{"formula": "tetragonal Nb5Al3", "sg": "No. 140", "case": "(101) slab, film 6.8 angstroms in thickness", "xc": "DFT-r2SCAN", "surface energy σ [J/m^2]": 2.3}